First-principles data

Al₂InP₃ (Cc, no. 9) by r2SCAN + SOC → valence split off energy 0.075 eV, valence spin splitting 0.00 meV, conduction spin splitting 0.00 meV, conduction spin splitting coefficient α 0.08 eV Å
FeMnSiO₄ (Pnma, no. 62) by r2SCAN+U → elastic constant (C44) 53.5 GPa, elastic constant (C55) 59.5 GPa, elastic constant (C66) 29.2 GPa